Simulation summary

We ran rev-vdW-DF2 on the band of the N-N stretch of NH bonded to Hf and N (mixed with the symmetric N-C stretch of CH3 bonded to N; rock of CH3 bonded to N; one mode per cell) at the reacting site after the step O-HfCl3* + Me2NNH2 → O-HfCl2(NHNMe2)* + HCl (earlier: HfCl4 binds at O-H and loses Cl as HCl) on (101)-oriented alpha-cristobalite SiO2 with 4.9 Q3 Si-OH surface sites per nm² (1.6 nm² supercell) (remark: such values missed their lab check in r2SCAN+rVV10; the product may have lower forms) and found that its wave number (harmonic) is 996 cm⁻¹.